rev-vdW-DF2 predicts that the surface reaction Si2H6(ads) + Cl(ads) → SiH3SiH2(ads) + HCl(ads) on Si-terminated C49 TiSi2(021) (a < c < b setting) (remark: DFT didn't follow the whole path) has a Si–H distance in the transition state, breaking bond of 2.20 Å, a H-Cl separation at the saddle point for the nascent bond of 1.64 Å, a magnitude of the TS imaginary frequency with the slab atoms held fixed of 766 1/cm, a Bader charge on the adsorbate in the transition state (net) of -0.50 e and a ΔZPE‡ (forward) of -0.13 eV.

HISS predicts that Co_{Zr} in monoclinic zirconia (μ_tot(q = -1) = 4 μB, μ_tot(q = -2) = 3 μB) (remark: this method missed its lab check) has a trap level Et − Ev (−1/−2) of 2.32 eV and a trap depth Ec − Et (−1/−2) of 3.81 eV.

r2SCAN+rVV10 gives a shorted capacitor of polar (Pca21) ZrO2 (001) between IrAl(110) electrodes (8 cation planes thick, CsCl-type IrAl strained to fit the film, abrupt single-domain model, polarization counted from cubic fluorite) (remark: the same calculation in HSE06 missed its lab check; sensitive to the k-mesh) an n-type Schottky barrier with polarisation pointing away from the interface of 1.95 eV, an n-type Schottky barrier with polarisation pointing towards the interface of 2.06 eV, a hole SBH at the interface on the tail side of the polarization vector of 2.47 eV and a Φp (P pointing toward the interface) of 2.36 eV.

PBEsol on HSE06 geometries predicts that Ge on Al's site in wurtzite AlN (P63mc) (charge 0, spin 1/2, about Cs symmetry, nucleus: N with 3 Al at 1.86 to 1.90 Å and 1 Ge at 1.99 Å, 1.99 Å from the atom with the most spin, mean of 2 alike) (remark: this charge is never the stable one) has a ¹⁴N isotropic hyperfine coupling constant of 74.0 MHz, a dipolar hyperfine coupling T of ¹⁴N (A∥ = A_iso + 2T) of 5.68 MHz, a CQ(¹⁴N) of 1.51 MHz and a spin density integrated over the atom's Voronoi cell of 0.135 electrons.

ωB97M-V//PBE0-D3(BJ) predicts that the gas-phase reaction Te(NEt2)2 → Te(NHEt)(NEt2) + C2H4 (remark: not checked against measurements) has a ΔH‡ (298 K), one step of 265.6 kJ mol⁻¹, a ΔG^‡ for one step at 298 K, 1 bar of 267 kJ mol⁻¹, a ΔG^‡ for one step at 500 K, 1 bar of 268 kJ mol⁻¹ and a ΔG^‡ for one step at 700 K, 1 bar of 268 kJ mol⁻¹.

HSE06 on r2SCAN geometries predicts that an In atom (bonded to 6 O; 3.85 Å from the defect) at interstitial H (charge -1; as H on metal; nearest metals In at 1.8 Å, Zn at 2.0 Å, In at 2.8 Å, In at 2.9 Å and Ga at 2.9 Å) in amorphous mixed oxide of indium, gallium and zinc in the atomic proportions 2:1:1 (remark: such values missed their lab check, which had only other elements; a learned potential made the glass; usually not the lowest form at this charge) has a ¹¹⁵In quadrupole coupling C_Q (eQV_zz/h) of 215 MHz.

HSE06 predicts that Cr on Si's site in diamond cubic Si (Fd-3m) (charge 0, spin 1, about Td symmetry, nucleus: Si with 3 Si at 2.35 Å and 1 Cr at 2.44 Å, 2.44 Å from the atom with the most spin, mean of 4 alike) (remark: may be spin-contaminated; the isotropic part lacks core polarization) has an isotropic hyperfine constant a(²⁹Si) of 89.8 MHz and an anisotropic ²⁹Si hyperfine constant b (A∥ = a + 2b) of 12.4 MHz.

r2SCAN predicts that an O atom (bonded to 1 In, 1 Ga and 1 Zn; 2.75 Å from the defect) at an O vacancy (charge +2; the missing O was bonded to 2 In and 2 Zn; nearest metals Zn at 1.6 Å, Zn at 1.9 Å, In at 2.5 Å, In at 2.6 Å and Ga at 3.0 Å) in a-InGaZnO4 cooled at a rate of 270 × 10¹² K/s (remark: such values missed their lab check; a learned potential made the glass; includes a lasting rearrangement of the glass; the sign means little, as η is near 1) has a ¹⁷O C_Q of -3.95 MHz and an EFG asymmetry parameter η of 0.95.

BEEF-vdW on rescaled rev-vdW-DF2 geometries predicts that one Sn atom filling a single Rh vacancy 4.3 Å beneath the Al/Rh-terminated (110) facet of RhAl (remark: the same calculation in rev-vdW-DF2 missed its lab check on pure metals) has an E_sub (Sn replacing Rh, solid α-Sn and solid Rh references) of 4.49 eV.

PBE0-D3(BJ)//ωB97X-D3(BJ) predicts that the gas-phase dissociative electron attachment e⁻ + As(OEt) → As + OEt⁻ (remark: not checked against measurements) has a minimum energy thermochemically required for the reaction at 0 K of 1.16 eV.

ωB97M-V//ωB97X-D3(BJ) gives the gas-phase dissociation HfCl(OMe)3⁻ → HfCl(OMe)2 + OCH3⁻ (remark: not checked against measurements; the ion is at best metastable; a dipole-bound anion wouldn't show in this basis) a D(0 K) of 3.40 eV.

ωB97M-V//ωB97X-D3(BJ) predicts that the gas-phase dissociative electron attachment e⁻ + SnBr2I → SnBr2⁻ + I (remark: not checked against measurements) has a minimum energy thermochemically required for the reaction at 0 K of -0.94 eV.

r2SCAN+rVV10 gives MoO2Cl2 adsorbed on a full inhibitor layer of 1,2-ethanedithiol (bound by ethanedithiol + OH* → C2H5S2* + H2O; 2.7 per nm²) on amorphous Al2O3 with 7.2×10¹⁴ OH/cm² (1.11 nm² of surface per supercell) (remark: one patch of a glass that a learned potential made; the slab has a lower form) a minimum interatomic distance between Mo of the adsorbed molecule and S of the inhibitor layer of 2.53 Å, a precursor Mo height above the top non-hydrogen atom of the undisturbed layer of -1.3 Å and a net Bader charge of the adsorbed molecule of -0.31 e.

HISS + one-dimensional multiphonon theory with HSE06 coupling predicts that V_{Hf} in zircon-type hafnium silicate (μ_tot(q = -1) = 1 μB, μ_tot(q = -2) = 0 μB) (remark: one charge is never the lowest (negative U); from an extrapolated curve; near or past the s-wave limit, so it only shows fast capture; such values missed their lab check badly, and real capture can be far faster) has a hole capture cross section by direct multiphonon emission at 300 K for the defect in charge state -2 of 1.5e-13 cm².

rev-vdW-DF2 predicts that the dissociation of adsorbed Ta(NH)I2 to adsorbed TaI2 and NH on N-terminated ε-TaN(10-11) (remark: the saddle has no imaginary mode on a rigid slab) has a Ta–N distance in the transition state, breaking bond of 3.21 Å, a Bader charge on the adsorbate in the transition state (net) of -0.60 e and a ΔZPE‡ (forward) of -0.01 eV.

r2SCAN+rVV10 gives free-standing single layer of 1T-SnSe2 with one adsorbed gold atom (remark: depends on the cell's size; such values missed their lab check) a trap level Et − Ev (0/−1) of 1.19 eV, a trap depth Ec − Et (0/−1) of -0.08 eV and an absolute (0/-1) transition level (vacuum level = 0) of -5.15 eV.

scalar-relativistic CCSD(T) gives the Y + Nb system (two neutral atoms in free space) (lowest state found, classical two-body scattering using the repulsive portion of V(R), COM collision energy) (remark: not checked against measurements; less sure, as one determinant describes the pair poorly) a diffusion cross section at 100 eV of 4.79 Å², a diffusion cross section at 300 eV of 3.08 Å², a diffusion cross section at 1000 eV of 1.68 Å² and a diffusion cross section at 3000 eV of 0.868 Å².

PBEsol on r2SCAN geometries predicts that interstitial Cu in amorphous Ru72B28 (relaxation started from the biggest holes in the network, averaged over sites) (remark: the same calculation in r2SCAN missed its lab check; a learned potential made the glass; single hops understate the barrier to diffusion) has an activation energy of the lowest-barrier elementary jump of 1.82 eV.

optB88-vdW//rev-vdW-DF2 gives the surface step CHC(C)O* + O* → CC(C)O* + OH* on the (111) face of molybdenum (remark: the same calculation in rev-vdW-DF2 missed its lab check) an energy barrier measured from the isolated adsorbed reactants of 1.85 eV.

HSE06-D3(BJ)//r2SCAN+rVV10 gives the reaction [C2H3O2]* + Hf(MeCp)2Me2 → Me* + [C2H3O2]Hf(MeCp)2Me (Hf(MeCp)2Me2 = dimethylbis(methylcyclopentadienyl)hafnium) at a full inhibitor layer of acetic acid (bound by AcOH + OH* → C2H3O2* + H2O; 3.4 per nm²) on amorphous SiO2 with 4.1×10¹⁴ OH/cm² (1.45 nm² of surface per supercell) (remark: not checked against measurements; an unconfirmed saddle; one patch of a glass that a learned potential made; the slab has a lower form) a ΔETS (vs. separated reactants) of 0.59 eV and a transition-state energy relative to the adsorbed state of 1.55 eV.

PBEsol gives a single tantalum adatom at a close-packed step of W(110) a step-foot site energy referenced to the terrace of -0.836 eV.

r2SCAN predicts that S substituting for Cu at the coincidence interface of Al-terminated θ-CuAl2(001) with O-terminated α-quartz SiO2(0001) (substitutional on Cu (1.1 Å from the interface plane, one solute per 1.08 nm²), 3:5 commensurate cells, misorientation 15°, SiO2 strains 3.5% and -0.4%) (remark: not checked against measurements; an idealized interface, with no sites tried inside the SiO2; the partner has distorted) has an energy of the segregated solute minus that of the solute on a substitutional site in bulk CuAl2 of -2.11 eV.

r2SCAN+rVV10 predicts that a pseudomorphic Au film on Al(110) (θ = 3 ML) has a work function, φ of 5.17 eV, a shortest distance between the first layer and substrate Al atoms of 2.64 Å, a magnitude of the topmost atomic layer's Hirshfeld magnetic moment per atom (spin only) of 0.00 Bohr magnetons and a surface d-band center vs. EF, top layer of -3.49 eV.

PBEsol on r2SCAN geometries gives an interstitial Al atom in densified a-SiO2 (q = +1 e, averaged over the simulation cells) (remark: not checked against measurements; the glass is a bond-switching model) an Em for migration 10 Å away from the lowest-energy site of 2.21 eV.